Relaxed structures from a DFT study of cyclo[CCCCCHCH] adsorbed on Si/Ti-terminated Ti5Si3(0001)

They can include metastable forms and reference structures, such as a clean host or a free molecule. Learned potentials proposed many of the starting structures, and made any amorphous part.

A slab (C6H2Si36Ti54, net moment 1.6 μB), relaxed in rev-vdW-DF2 with the first 48 atoms held:
98
Lattice="12.894 0 0 -6.447 11.1665 0 0 0 22.5" pbc="T T F"
Si 6.447 0.807 6
Si 2.525 1.458 6
Si 10.369 1.458 6
Ti 0 1.858 6
Ti 4.838 2.793 6
Ti 8.056 2.793 6
Si 0 4.529 6
Si 3.922 5.18 6
Si 8.972 5.18 6
Ti 6.447 5.58 6
Ti -1.609 6.515 6
Ti 1.609 6.515 6
Si 6.447 8.251 6
Si -2.525 8.902 6
Si 2.525 8.902 6
Ti 0 9.303 6
Ti -4.838 10.237 6
Ti 4.838 10.237 6
Ti 4.298 0 7.276
Ti 8.596 0 7.276
Ti -2.149 3.722 7.276
Ti 2.149 3.722 7.276
Ti -4.298 7.444 7.276
Ti 4.298 7.444 7.276
Ti 1.609 0.929 8.552
Ti 11.285 0.929 8.552
Ti 6.447 1.864 8.552
Si 3.922 2.264 8.552
Si 8.972 2.264 8.552
Si 0 2.915 8.552
Ti 4.838 4.651 8.552
Ti 8.056 4.651 8.552
Ti 0 5.586 8.552
Si -2.525 5.987 8.552
Si 2.525 5.987 8.552
Si 6.447 6.637 8.552
Ti -1.609 8.373 8.552
Ti 1.609 8.373 8.552
Ti 6.447 9.308 8.552
Si -3.922 9.709 8.552
Si 3.922 9.709 8.552
Si 0 10.36 8.552
Ti 4.298 0 9.829
Ti 8.596 0 9.829
Ti -2.149 3.722 9.829
Ti 2.149 3.722 9.829
Ti -4.298 7.444 9.829
Ti 4.298 7.444 9.829
Ti -0.006 1.832 11.007
Si 6.437 0.769 11.089
Si 2.563 1.46 11.095
Si 10.334 1.483 11.102
Ti 4.865 2.802 11.077
Ti 8.015 2.8 11.082
Si -0.003 4.466 11.146
Si 3.898 5.191 11.073
Si 8.982 5.186 11.062
Ti 6.441 5.538 11.054
Ti -1.576 6.501 11.072
Ti 1.568 6.521 11.089
Si 6.446 8.201 11.138
Si -2.526 8.894 11.076
Si 2.564 8.916 11.098
Ti 0.017 9.273 11.072
Ti -4.842 10.221 11.132
Ti 4.883 10.266 11.088
Ti 2.205 3.737 12.534
Ti 10.66 3.752 12.535
Ti -4.267 7.414 12.508
Ti 4.279 7.412 12.534
Ti -2.152 11.113 12.543
Ti 2.127 11.164 12.513
Ti 1.464 0.886 13.43
Ti 4.827 4.618 13.449
Ti -1.511 8.32 13.413
Ti 11.303 0.907 13.525
Ti 6.428 1.809 13.472
Si -0.028 3.015 13.474
Ti 8.069 4.637 13.452
Ti 0 5.622 13.489
Ti 1.609 8.357 13.455
Si 6.448 6.559 13.62
Si 3.907 9.72 13.638
Si 3.94 2.243 13.664
Si 8.918 2.264 13.68
Si -2.49 6.014 13.723
Si 2.494 5.997 13.719
Ti 6.509 9.216 13.662
Si 0.016 10.317 13.69
Si -3.79 9.6 13.912
C 12.807 0.048 14.662
C 5.246 10.383 15.028
C -5.217 10.778 14.971
C -4.916 9.48 15.457
C 5.544 9.207 15.822
C 6.871 8.71 15.935
H 4.723 8.577 16.174
H 7.014 7.71 16.35

A slab (C6H2Si36Ti54, net moment 4.3 μB), relaxed in rev-vdW-DF2 with the first 48 atoms held:
98
Lattice="12.894 0 0 -6.447 11.1665 0 0 0 22.5" pbc="T T F"
Si 6.447 0.807 6
Si 2.525 1.458 6
Si 10.369 1.458 6
Ti 0 1.858 6
Ti 4.838 2.793 6
Ti 8.056 2.793 6
Si 0 4.529 6
Si 3.922 5.18 6
Si 8.972 5.18 6
Ti 6.447 5.58 6
Ti -1.609 6.515 6
Ti 1.609 6.515 6
Si 6.447 8.251 6
Si -2.525 8.902 6
Si 2.525 8.902 6
Ti 0 9.303 6
Ti -4.838 10.237 6
Ti 4.838 10.237 6
Ti 4.298 0 7.276
Ti 8.596 0 7.276
Ti -2.149 3.722 7.276
Ti 2.149 3.722 7.276
Ti -4.298 7.444 7.276
Ti 4.298 7.444 7.276
Ti 1.609 0.929 8.552
Ti 11.285 0.929 8.552
Ti 6.447 1.864 8.552
Si 3.922 2.264 8.552
Si 8.972 2.264 8.552
Si 0 2.915 8.552
Ti 4.838 4.651 8.552
Ti 8.056 4.651 8.552
Ti 0 5.586 8.552
Si -2.525 5.987 8.552
Si 2.525 5.987 8.552
Si 6.447 6.637 8.552
Ti -1.609 8.373 8.552
Ti 1.609 8.373 8.552
Ti 6.447 9.308 8.552
Si -3.922 9.709 8.552
Si 3.922 9.709 8.552
Si 0 10.36 8.552
Ti 4.298 0 9.829
Ti 8.596 0 9.829
Ti -2.149 3.722 9.829
Ti 2.149 3.722 9.829
Ti -4.298 7.444 9.829
Ti 4.298 7.444 9.829
Ti -0.003 1.834 11.043
Ti 6.439 5.532 11.036
Ti -4.871 10.289 10.981
Si 6.448 0.785 11.073
Si 2.552 1.489 11.13
Si 10.335 1.483 11.126
Ti 4.868 2.812 11.069
Ti 8.02 2.806 11.069
Si -0.005 4.479 11.144
Si 3.9 5.194 11.083
Si 8.976 5.189 11.095
Ti -1.595 6.526 11.075
Ti 1.58 6.513 11.054
Si 6.454 8.245 11.077
Si 2.556 8.897 11.114
Ti -0.011 9.271 11.09
Ti 4.869 10.267 11.084
Si -2.593 8.925 11.166
Ti 8.534 0.018 12.52
Ti 4.361 0.056 12.524
Ti 2.199 3.741 12.547
Ti 10.684 3.754 12.548
Ti 4.434 7.358 12.523
Ti 8.434 7.326 12.567
Ti 4.939 4.656 13.438
Ti 1.516 8.319 13.444
Si -3.807 9.646 13.357
Ti 1.452 0.871 13.504
Ti 11.362 0.907 13.534
Ti 6.442 1.834 13.477
Si 0.001 3.026 13.526
Ti 7.947 4.663 13.484
Ti 0.001 5.671 13.471
Ti -1.565 8.35 13.489
Ti 6.548 9.366 13.536
Si 2.527 6.019 13.649
Si 3.85 9.679 13.561
Si 3.934 2.288 13.689
Si 8.944 2.286 13.664
Si -2.526 6.02 13.685
Si -0.005 10.321 13.737
Si 6.362 6.692 14.252
C 5.136 10.471 14.868
C 6.41 11.125 14.877
C 4.905 9.072 15.069
C 6.032 8.224 15.376
C -5.489 10.341 15.567
C 7.208 8.941 15.785
H -4.532 10.774 15.887
H -4.816 8.367 16.118
